Computed values

r2SCAN+SOC predicts that neutral Vac$_{Rh}$ in RhCu$_5$ in Cmmm (36-atom cell) has a density of states within about 0.4 eV of the Fermi energy of 0.470 states/eV per atom.

OFR2 gives the Au$_2$Ag$_7$Ga$_2$(110) surface in C2/m (9.3 Å film) an E$_{vac}$ − E$_F$ of 4.42 eV.

r2SCAN predicts that neutral Vac$_{Mn}$ in ScMnFe$_4$ in F$\bar{4}$3m (24-atom cell) has a density of states within about 0.4 eV of the Fermi energy of 0.835 states/eV per atom, an electron spin polarization in an energy window around E$_F$ of -58.33 %, a net μ$_{spin}$ per cell of 48.66 μB and a largest atomic spin magnetic moment of 3.789 μB.

HSE06 predicts that Zr$_6$NbRh$_5$ in C2/m has a density of states within about 0.4 eV of the Fermi energy of 0.571 states/eV per atom.